Computed values

Within r2SCAN+rVV10, Ti(NMe2)4 adsorbed on bare NiAl(110) (coverage 1.08 per nm², intact) is found to have a shortest bond from adsorbate Ti to surface Ni of 3.12 Å, a shortest bond from adsorbate N to surface Al of 1.99 Å, a maximum change in Ti–N bond length upon adsorption of 0.295 Å, a maximum change in C–N bond length upon adsorption of 0.031 Å and a maximum change in C–H bond length upon adsorption of -0.012 Å.